{"compound": "AlInSe2Te monolayer of the α-In2Se3 structure type, stacked Se-Al-Te-In-Se upward from the bottom", "system": "geometry optimized from a polar guess, CN 4 metal at the bottom and CN 6 metal at the top", "method": "DFT-PBEsol", "remark": "not checked against measurements; rough, as the gap is nearly or fully closed; the polar form is unstable; another form is lower than the polar one", "thickness between the outermost atomic planes [Å]": 6.82, "middle anion height relative to the mean metal height, up positive [Å]": 0.307, "vertical electric polarisation P_2D (upwards taken as positive) [pC/m]": -10.51, "ΔV (vacuum above minus vacuum below) [V]": -1.187}
{"compound": "ML TaOI2 (structure type: NbOI2)", "system": "energy-minimized from a polar starting model", "method": "r2SCAN+rVV10", "remark": "not checked against measurements; it has no polar well", "thickness between the outermost atomic planes [Å]": 4.63}
{"compound": "1L Ga2SeTe2 (α-In2Se3 prototype, bottom→top Se-Ga-Te-Ga-Te)", "system": "geometry optimized from a polar guess, CN 4 metal at the bottom and CN 6 metal at the top", "method": "DFT (LDA)", "remark": "not checked against measurements; rough, as the gap is nearly or fully closed; another form is lower than the polar one", "thickness between the outermost atomic planes [Å]": 6.79, "middle anion height relative to the mean metal height, up positive [Å]": 0.409, "vertical electric polarisation P_2D (upwards taken as positive) [pC/m]": -4.41, "ΔV (vacuum above minus vacuum below) [V]": -0.498}